Simulation summary

Fe₄Cu₂PtNi (No. 38) by PET-OMat-S (machine-learned potential) -> mean atomic volume 12.3 A^3/atom
Sr₂PbTiO₆ (No. 87) by LDA+U -> mean atomic volume 13.0 A^3/atom
In2SeS (R3m) by MACE-MPA-0+D3(BJ) (machine-learned potential) -> mean atomic volume 28.7 A^3/atom
La3LuZr4O14 (R-3m) by SevenNet-l3i5 (machine-learned potential) -> mean atomic volume 14.3 A^3/atom
HfNbMo₂Co₄Si₄ (No. 6) by SevenNet-l3i5 (machine-learned potential) -> mean atomic volume 13.2 A^3/atom
CdZnSeTe (P3m1) by Stillinger-Weber (force field) -> mean atomic volume 27.8 A^3/atom
Sn₃Si₂Ge₃ (No. 8) by r²SCAN -> mean atomic volume 26.5 A^3/atom
LaScTa₂O₈ (No. 82) by GGA-PBE -> mean atomic volume 12.8 A^3/atom